Calculations on a neutral vacant tin site (Va(Sn)) in ordered SnSe₀.₅Te₀.₅ (R3̄m) (28-site supercell, all Δμ = 0 relative to the elemental phases) with PBEsol (remark: doubtful) yield a formation energy of 0.57 eV.
Calculations on a neutral Ta interstitial in PdTaNbS6 (Cm) (27-atom cell, from the pure elements) with r2SCAN+D3(BJ) yield a formation energy of -0.55 eV.
Calculations on a neutral tellurium antisite on the sulfur site (Te(S)) (site 2 of 3) in a sheet of ordered Hf₀.₅Zr₀.₅S₁.₅Te₀.₅ (36-site supercell, all Δμ = 0 relative to the elemental phases) with MACE-MPA-0 (machine-learned potential) yield a formation energy of 0.99 eV.
With PW91, we obtain for a neutral Hf vacancy in a sheet of HfNBr (24-atom cell, from the pure elements) (remark: doubtful: it includes the strain energy of another functional's geometry) a formation energy of 11.93 eV.
Calculations on a neutral vacant tungsten site (Va(W)) in tungstenite (WS₂) (P6₃/mmc) (24-atom cell, W-rich growth conditions) with rev-vdW-DF2 yield a formation energy of 6.21 eV.
With LDA, we obtain for a neutral ruthenium antisite on the iridium site (Ru(Ir)) (site 2 of 2) in TiRuIr₂O₈ (Pmmm) (24-site supercell, all Δμ = 0 relative to the elemental phases) (remark: doubtful: it includes the strain energy of another functional's geometry) a formation energy of -0.78 eV.
Calculations on a neutral aluminum antisite on the manganese site (Al(Mn)) in C38-type MnAlGe (24-site supercell, all Δμ = 0 relative to the elemental phases) with PBEsol yield a formation energy of 0.90 eV.
Calculations on neutral interstitial carbon (Cᵢ) in rutile-type RuO₂ (24-atom cell, Ru-rich growth conditions) with PBEsol yield a formation energy of 3.32 eV.
With r2SCAN+D4, we obtain for neutral interstitial hydrogen (Hᵢ) in cubic Ag₂O (Pn3̄m) (24-atom cell, O-rich growth conditions) a formation energy of -0.13 eV.
With r2SCAN, we obtain for a neutral vacant lanthanum site (Va(La)) in LaCo₂C₂ (I4/mmm) (25-site supercell, all Δμ = 0 relative to the elemental phases) (remark: doubtful: it includes the strain energy of another functional's geometry) a formation energy of 1.57 eV.
Calculations on a neutral N-on-C antisite in Nb3MoCN2 (I4mm) (35-atom cell, from the pure elements) with LDA (remark: doubtful: it includes the strain energy of another functional's geometry) yield a formation energy of -2.07 eV.
Calculations on a neutral Se vacancy in trigonal Se (P3221) (27-atom cell, from the pure elements) with SevenNet-0 (machine-learned potential) (remark: doubtful: it includes the strain energy of another functional's geometry) yield a formation energy of 0.18 eV.
With LDA, we obtain for a neutral Ru vacancy in Ru2CoAl3 (Cmmm) (24-atom cell, from the pure elements) (remark: doubtful: it includes the strain energy of another functional's geometry) a formation energy of 1.65 eV.
Calculations on a neutral C vacancy (site 2 of 3) in Si2GeC (P1) (36-atom cell, from the pure elements) with PBE+D3(BJ) (remark: doubtful: it includes the strain energy of another functional's geometry) yield a formation energy of 1.62 eV.
With vdW-DF-C09, we obtain for a neutral Sr vacancy in SrCaAsI (Pmm2) (32-atom cell, from the pure elements) (remark: doubtful: it includes the strain energy of another functional's geometry) a formation energy of 3.20 eV.
Calculations on neutral interstitial copper (Cuᵢ) in ordered Sn₀.₅Ge₀.₅O (P4/nmm) (32-site supercell, all Δμ = 0 relative to the elemental phases) with optB88-vdW (remark: doubtful: it includes the strain energy of another functional's geometry) yield a formation energy of 2.52 eV.
With LDA, we obtain for a neutral zirconium antisite on the hafnium site (Zr(Hf)) in HfZrCO (R3m) (28-site supercell, all Δμ = 0 relative to the elemental phases) (remark: doubtful: it includes the strain energy of another functional's geometry) a formation energy of -0.04 eV.
With PET-OMAD-S+D3(BJ) (machine-learned potential), we obtain for a neutral vacant molybdenum site (Va(Mo)) in W₂MoSi₆ (C222) (36-site supercell, all Δμ = 0 relative to the elemental phases) a formation energy of 3.53 eV.
With LDA, we obtain for a neutral vacant selenium site (Va(Se)) in ZnSe (32-atom cell, Se-rich growth conditions) (remark: doubtful: it includes the strain energy of another functional's geometry) a formation energy of 4.30 eV.
Calculations on a neutral vacant palladium site (Va(Pd)) in Fe₄CoPdNi₂ (Amm2) (32-site supercell, all Δμ = 0 relative to the elemental phases) with PBEsol yield a formation energy of 1.79 eV.
With PBE, we obtain for a neutral vacant silver site (Va(Ag)) (site 2 of 3) in Ag₅CuSn₂ (Pmm2) (32-site supercell, all Δμ = 0 relative to the elemental phases) a formation energy of 0.39 eV.
With PET-OMat-S (machine-learned potential), we obtain for a neutral vacant hafnium site (Va(Hf)) in HfTiCO (R3m) (28-site supercell, all Δμ = 0 relative to the elemental phases) a formation energy of 2.71 eV.
Calculations on a neutral tellurium antisite on the aluminum site (Te(Al)) (site 1 of 2) in defect chalcopyrite CdAl₂Te₄ (I4̄) (35-site supercell, all Δμ = 0 relative to the elemental phases) with PBE yield a formation energy of 2.72 eV.
With WC, we obtain for a neutral silicon antisite on the carbon site (Si(C)) in CSi₅ (P6̄m2) (36-atom cell, C-rich growth conditions) (remark: doubtful: it includes the strain energy of another functional's geometry) a formation energy of -2.20 eV.